LiSrBr2Cl in Pnma by r2SCAN+rVV10 -> heat of formation -2.31 eV per atom
Hg$_{4}$SF$_{6}$ in Fd-3m, No. 227 by r²SCAN -> heat of formation -1.38 eV per atom
GaP (dopant: Be, doping density: 10^19.3/cm³, growth: 1000 °C at anion share 0.5) by HSE (33% exact exchange) defect and phase energies in mass action -> thermodynamic supersaturation -0.0572 eV
InSe–20% GaSe solid solution with 10^15 cm⁻³ Mg doping, grown at 325 °C (anion share 0.6) by r2SCAN -> log10 hole carrier concentration (cm-3) 14.99, compensating charge density (log10 of the value in cm⁻³) 12.9, log₁₀(solubility/cm⁻³) 12.84, thermodynamic supersaturation 0.260 eV
Rh$_{2}$Si in Pnma, No. 62, (210)-oriented surface by r²SCAN -> vacuum work function 4.88 eV
corundum-type In$_{2}$O$_{3}$ by r²SCAN -> heat of formation -1.83 eV per atom; vs experiment: formation enthalpy -925.92 kJ/mol (α, 298 K)
molybdenite (MoS$_{2}$) in P6$_{3}$/mmc, No. 194 by r2SCAN+D4 -> mass per unit volume 4.88 g cm⁻³, ΔE vs. competing phases -256 meV atom⁻¹; vs experiment: density 5.06 g/cm³ (molybdenite)
K$_{3}$RhBr$_{6}$ in P2$_{1}$/c, No. 14 by r²SCAN -> heat of formation -1.40 eV per atom
Ni$_{6}$InSb in I4/mmm, No. 139 by r²SCAN -> volume 12.6 A^3/atom
Pt$_{5}$Au in P4/mmm, No. 123 by r2SCAN+rVV10 -> volume 15.4 A^3/atom
SrHf(BO$_{3}$)$_{2}$ in R-3, No. 148 by r2SCAN+rVV10 -> magnetic moment per atom 0.00 μB per atom
Hg$_{2}$SO$_{4}$ in P2/c, No. 13, (102)-oriented surface by r2SCAN+rVV10 -> IE (semilocal DFT) 7.03 eV, E$_{vac}$ − E$_{CBM}$ (semilocal DFT) 4.46 eV